First-principles data

PET-OMAD-S (machine-learned potential) run on LuInTe2 (space group R3m, #160) finished: elastic stiffness coefficient c44 = 24.67 GPa, ν_VRH = 0.286, longitudinal wave velocity of the polycrystalline aggregate = 2.583 km/s, shear sound speed (polycrystalline) = 1.413 km/s, Debye temperature derived from elastic moduli = 149.4 K
SevenNet-l3i5 (machine-learned potential) run on ZrPdAg2 (space group I4/mmm, #139) finished: elastic stiffness coefficient c44 = 50.41 GPa, ν_VRH = 0.370, longitudinal wave velocity of the polycrystalline aggregate = 4.194 km/s, shear sound speed (polycrystalline) = 1.907 km/s, Debye temperature derived from elastic moduli = 243.6 K
PET-OMat-S (machine-learned potential) run on MnVF6 (space group R-3) finished: elastic stiffness coefficient c44 = 11.46 GPa, ν_VRH = 0.102, longitudinal wave velocity of the polycrystalline aggregate = 3.029 km/s, shear sound speed (polycrystalline) = 2.016 km/s, Debye temperature derived from elastic moduli = 266.9 K
PET-MAD-S 1.6 (machine-learned potential) run on PbCaF4 (space group I41/amd, #141) finished: elastic stiffness coefficient c44 = 26.14 GPa, ν_VRH = 0.331, longitudinal wave velocity of the polycrystalline aggregate = 4.486 km/s, shear sound speed (polycrystalline) = 2.253 km/s, Debye temperature derived from elastic moduli = 302.2 K